{"compound": "diamond-cubic germanium", "system": "Mn substitutional (MnGe), at the measured lattice, charge -2, spin 5/2, about Td symmetry, nucleus: Ge with 4 Ge at 2.43 to 2.46 Å, 3.99 Å from the atom with the most spin, mean of 12 alike", "method": "HSE06 hybrid DFT", "remark": "the isotropic part lacks core polarization", "a_iso(⁷³Ge) [MHz]": -2.77, "anisotropic ⁷³Ge hyperfine coupling constant b (A∥ = a + 2b) [MHz]": -0.11}